According to r²SCAN, of the electrons alone, at long wavelengths, Y2Ti3MoO12 (#14) has a refractive index n of 2.379 and a linear birefringence of 0.205.
At the r2SCAN meta-GGA level, Zr3Re2In (#123) shows a formation enthalpy of -0.35 eV/atom.
At the r²SCAN+rVV10 level, BaCu2O2 (I41/amd) shows a computed Kane energy parameter of the lowest vertical band-to-band transition of 0.00 eV.
At the Boltzmann equation in r²SCAN level, LaAcAl2O6 (Fm-3m) (temperature: 300, grain: 20) shows a Tr(κL)/3 at 300 K from DFT (r2SCAN) and the Boltzmann transport equation of 9.37 W m-1 K-1, a r2SCAN BTE phonon thermal conductivity κph in the direction of poorest heat conduction at 300 K of 9.37 W m-1 K-1, a lattice thermal conductivity anisotropy ratio κ_max/κ_min at 300 K (BTE, r2SCAN) of 1.00, a mean fractional phonon linewidth at T = 300 K from r²SCAN Boltzmann transport calculations of 2.1 %, a Wigner coherence term as a fraction of the total lattice thermal conductivity at 300 K (r2SCAN, Boltzmann transport) of 7 % and a r2SCAN lattice thermal conductivity at 300 K for a grain size of 20 nm of 6.4 W m-1 K-1.
At the r²SCAN+rVV10 level, Sr3Ge2N2 (#11) shows a density ρ of 4.70 g cm⁻³, an energy relative to competing phases of -7 meV/atom, a cohesive energy (E_coh) of 4.22 eV/atom and a Fermi-level density of states of 0.15 per eV per atom.
According to GGA-PBEsol, YMoSbO6 (#29) has a magnetic moment of 0.00 μ_B/atom.
According to HSE06 hybrid DFT, LiLuO2 (#141) has a computed min. direct gap of 5.90 eV.
According to r²SCAN+U, SrNiCo2O6 (#12) has a magnetic moment of 0.00 μ_B/atom.